Computed values

DFT-PBEsol predicts that Fe on the Cu site in IrCuIn4 (Fmmm, orthorhombic) (1 in every 4 substituted) has a unit cell dimension a of 9.293 Å, a b of 9.253 Å, a lattice parameter c of 10.94 Å, a ⟨d⟩ from the doped site to its 10 NNs of 2.798 Å and a volumetric strain based on volume per atom of -0.213 %.

r2SCAN+D3(BJ) gives Sb on the S site (site 5 of 10) in Ta2NbMo2S10 (P1, triclinic) (1 in every 20 substituted) a unit cell dimension a of 3.245 Å, a b of 6.415 Å, a lattice parameter c of 14.29 Å and a volumetric strain based on volume per atom of 0.833 %.

DFT-r2SCAN gives In on the Mg site in Mg2Pt9Ag (P4/mmm, tetragonal) (1 in every 8 substituted) a unit cell dimension a of 3.946 Å, a lattice parameter c of 11.87 Å, a ⟨d⟩ from the doped site to its 12 NNs of 2.809 Å and a volumetric strain based on volume per atom of 0.573 %.

DFT-r2SCAN predicts that Ti on the Zr site in La2Zr2O7 pyrochlore (1 in every 8 substituted) has a unit cell dimension a of 10.77 Å, a ⟨d⟩ from the doped site to its 6 NNs of 1.996 Å and a volumetric strain based on volume per atom of -1.304 %.